When a neutral magnesium antisite on the silicon site (Mg<sub>Si</sub>) in orthorhombic calcium magnesium silicide (space group No. 62) (24 atoms per supercell) is calculated with DFT-PBEsol, the mean outward shift of the defect site's first shell of neighbours is 0.103 Å and the largest shift of a host atom is 0.121 Å.

When a neutral vacancy on the aluminum sublattice (V<sub>Al</sub>) (next to 1 As and 3 P) in trigonal Al<sub>2</sub>PAs (space group No. 156) (36 atoms per supercell) is calculated with DFT-PBEsol, the mean outward shift of the defect site's first shell of neighbours is -0.118 Å and the largest shift of a host atom is 0.357 Å.

We ran DFT (r2SCAN) on a neutral vacancy on the nitrogen sublattice (V<sub>N</sub>) in rhombohedral Hf<sub>2</sub>Zr<sub>2</sub>C<sub>3</sub>N (space group No. 166) (32 atoms per supercell) and found that its mean outward shift of the defect site's first shell of neighbours is 0.045 Å and its largest shift of a host atom is 0.050 Å.

We ran DFT-PBE on a neutral vacancy on the copper sublattice (V<sub>Cu</sub>) (site 1 of 2) in tetragonal Cu<sub>2</sub>GaAlS<sub>4</sub> (space group No. 82) ((001)-oriented, in-plane biaxial strain of +2.25%, supercell size 32 atoms) and found that its mean outward shift of the defect site's first shell of neighbours is -0.031 Å and its largest shift of a host atom is 0.078 Å.

We ran DFT-PBEsol on a neutral Al vacancy (site 4 of 4) in Al4N3P (space group P3m1) (32-atom cell) and found that its mean outward shift of the defect site's first shell of neighbours is 0.185 Å and its largest shift of a host atom is 0.550 Å.

We ran DFT (r2SCAN) on a neutral vacancy on the hafnium sublattice (v<sub>Hf</sub>) in cubic Laves phase HfV<sub>2</sub> (24 atoms per supercell) and found that its mean outward shift of the defect site's first shell of neighbours is 0.115 Å and its largest shift of a host atom is 0.194 Å.

We ran DFT (LDA) on a neutral vacancy on the titanium sublattice (V<sub>Ti</sub>) in tetragonal Sr<sub>2</sub>TiMnO<sub>6</sub> (space group No. 87) (40 atoms per supercell) and found that its mean outward shift of the defect site's first shell of neighbours is 0.136 Å and its largest shift of a host atom is 0.145 Å.

We ran DFT-PBE on a neutral vacancy on the oxygen sublattice (V<sub>O</sub>) (next to 2 Ti and 1 Zr) in tetragonal zirconium titanate (space group No. 119) ((001)-oriented, in-plane biaxial strain of +1.6%, supercell size 30 atoms) and found that its mean outward shift of the defect site's first shell of neighbours is 0.210 Å and its largest shift of a host atom is 0.251 Å.

We ran DFT-PBE on a neutral vacancy on the oxygen sublattice (V<sub>O</sub>) (site 2 of 3) in monoclinic Mn<sub>5</sub>O<sub>8</sub> (space group No. 12) (26 atoms per supercell) and found that its mean outward shift of the defect site's first shell of neighbours is 0.058 Å and its largest shift of a host atom is 0.176 Å.

When a neutral C vacancy (next to 4 Hf and 2 Zr) in Hf5ZrC6 (space group C2/m) (24-atom cell) is calculated with DFT-PBEsol, the mean outward shift of the defect site's first shell of neighbours is 0.067 Å and the largest shift of a host atom is 0.077 Å.

We ran DFT (r2SCAN) on a neutral vacancy on the aluminum sublattice (V<sub>Al</sub>) (site 3 of 4) in monoclinic Ga<sub>3</sub>Al<sub>5</sub>Sb<sub>8</sub> (space group No. 8) (32 atoms per supercell) and found that its mean outward shift of the defect site's first shell of neighbours is -0.177 Å and its largest shift of a host atom is 0.225 Å.

When a neutral N vacancy (site 1 of 4) in α-Si3N4 (space group P31c) (28-atom cell) is calculated with DFT-PBEsol, the mean outward shift of the defect site's first shell of neighbours is -0.054 Å and the largest shift of a host atom is 0.200 Å.

We ran DFT (r2SCAN) on a neutral hafnium antisite on the titanium site (Hf<sub>Ti</sub>) (site 1 of 2) in monoclinic HfZrTi<sub>4</sub>N<sub>6</sub> (space group No. 12) (24 atoms per supercell) and found that its mean outward shift of the defect site's first shell of neighbours is 0.034 Å and its largest shift of a host atom is 0.049 Å.

When a neutral vacancy on the zinc sublattice (V<sub>Zn</sub>) (6-fold site) in cubic Ti<sub>3</sub>Zn<sub>3</sub>N (space group No. 227) (28 atoms per supercell) is calculated with DFT-PBEsol, the mean outward shift of the defect site's first shell of neighbours is -0.137 Å and the largest shift of a host atom is 0.140 Å.

When a neutral Zr-on-Nb antisite in ZrNb3B8 (space group P6/mmm) (24-atom cell) is calculated with DFT (r2SCAN), the mean outward shift of the defect site's first shell of neighbours is 0.016 Å and the largest shift of a host atom is 0.018 Å.

When a neutral vacancy on the copper sublattice (V<sub>Cu</sub>) in monoclinic copper diphosphide (space group No. 14) (24 atoms per supercell) is calculated with DFT-PBE, the mean outward shift of the defect site's first shell of neighbours is -0.015 Å and the largest shift of a host atom is 0.199 Å.